InAu2Sb in R-3m ([1-100] axis strained uniaxially by +1.6%) was studied in PET-OMat-S (machine-learned potential) (remark: doubtful: it relaxed to a cell whose proportions differ from the given one's by over 8%), where its cell volume per atom equals 23.8 Å3/atom. CsKIn2Pb2 in P4mm was studied in SCAN+rVV10 (remark: doubtful), where its average DOS within approximately ±0.2 eV of the Fermi level equals 0.183 states/eV per atom. Within DFT-PBEsol, Cd2BeSeTe2 in Imm2 (remark: without LO-TO splitting) is found to have a highest Γ-point phonon frequency of 435 1/cm. ordered GeS0.25Se0.25Te0.5 in R3m was studied in DFT-PBEsol (remark: doubtful: it relaxed to a cell whose proportions differ from the given one's by over 8%), where its frequency of the lowest Γ-point optical mode (negative values denote imaginary frequencies) equals -97.14 1/cm. Within rVV10, PtSeTe in P-3m1 (-2.25% strain along the [1-100] axis, no transverse cell relaxation) is found to have an average DOS within approximately ±0.2 eV of the Fermi level of 0.421 states/eV per atom, an E(ε) − E(0) of 5.712 meV atom⁻¹ and an axial stress under uniaxial loading (tensile positive) of -3.450 GPa. Within DFT-PBEsol, Ba3In2As3P in C2 (at 4 GPa) is found to have a frequency of the lowest Γ-point optical mode (negative values denote imaginary frequencies) of 42.34 1/cm. Zn3TeO2 in Cmc21 was studied in DFT-r2SCAN, where its average distance from Te to its 4 nearest neighbors equals 2.664 Å. Within DFT-HSE06, SrMgZn2Si2 in P-3m1 is found to have a stiffness matrix element C33 of 69.04 GPa, a stiffness matrix element C44 of 30.34 GPa, a Poisson's ratio (Hill) of 0.248, a longitudinal wave velocity of the polycrystalline aggregate of 5.068 km/s, a vt (polycrystal) of 2.933 km/s and a Debye temperature ΘD from the average sound velocity of 354.5 K. Within DFT-r2SCAN, Ag2Au3Zn in P4/mmm is found to have an average DOS within approximately ±0.2 eV of the Fermi level of 0.264 states/eV per atom. CdSnAsSb in R3m was studied in PBEsol+D3(BJ), where its computed band gap equals 0.00 eV. Within PET-OMat-S (machine-learned potential), Ag2ZnSiSSe3 in Cm is found to have a frequency of the lowest Γ-point optical mode (negative values denote imaginary frequencies) of 41.81 1/cm. TaVNbRu in Imma was studied in AM05 (remark: doubtful: it includes the strain energy of another functional's geometry), where its E_form equals -0.18 eV atom⁻¹. Ta3Cd in Cmmm was studied in DFT-HSE06, where its average DOS within approximately ±0.2 eV of the Fermi level equals 0.706 states/eV per atom and its mean magnitude of the group velocity on the Fermi surface equals 5.082 10⁵ m/s. SrAu2MgGe in Imm2 was studied in rVV10, where its cell volume per atom equals 23.2 Å3/atom. LaRh2SiAs in I4mm was studied in DFT-PBEsol, where its average DOS within approximately ±0.2 eV of the Fermi level equals 0.560 states/eV per atom, its Hill shear modulus equals 79.24 GPa, its Hill-averaged Young's modulus equals 200.6 GPa, its stiffness matrix element C11 equals 237.7 GPa, its stiffness matrix element C12 equals 93.02 GPa and its stiffness matrix element C13 equals 104.2 GPa. Within r²SCAN+rVV10, CsAuTe in Cmcm is found to have an orientationally averaged effective hole mass (harmonic average) of 0.632 m_0. Within DFT-PBEsol, NbTaCN in P31m is found to have a frequency of the lowest Γ-point optical mode (negative values denote imaginary frequencies) of 135.5 1/cm, a phonon-induced electrical resistivity parallel to the basal plane at 300 K of 50.99 μΩ-cm, a 300 K lattice-scattering resistivity along c of 60.98 μΩ-cm, an e-ph coupling constant of 0.674 and an electronic mean free path ℓ at 300 K of 4.325 nm. ordered Mg0.5Cd0.5Ge2 in P2/m was studied in MACE-MPA-0 (machine-learned potential), where its highest Gamma-point phonon wavenumber of the calculated cell equals 214.7 1/cm and its formation energy referenced to the R-3m phases of MgGe2 and CdGe2 equals 5.587 meV atom⁻¹. VTi2SiC4 in P3m1 was studied in DFT-HSE06, where its frequency of the lowest Γ-point optical mode (negative values denote imaginary frequencies) equals 102.0 1/cm. Within rMS-RPBEl, ZrRh2Zn in Fm-3m (fixed TiRh2Zn cell) is found to have an average DOS within approximately ±0.2 eV of the Fermi level of 0.160 states/eV per atom and a mean magnitude of the group velocity on the Fermi surface of 5.481 10⁵ m/s. mercuric peroxide (HgO2) in Pa-3 (at 5 GPa) was studied in DFT-r2SCAN, where its average DOS within approximately ±0.4 eV of the Fermi level equals 0.192 states/eV per atom. Pt2Cu3 in R-3m was studied in DFT-HSE06, where its cell volume per atom equals 13.4 Å3/atom. Co3RuGeSi3 in R3 was studied in DFT-PBEsol, where its compression modulus equals 222 GPa. SrAgTeCl in P4/nmm was studied in DFT-PBEsol, where its orientationally averaged effective hole mass (harmonic average) equals 0.467 m_0, its Hill shear modulus equals 11.02 GPa, its Hill-averaged Young's modulus equals 30.32 GPa, its stiffness matrix element C11 equals 77.41 GPa and its stiffness matrix element C12 equals 25.56 GPa.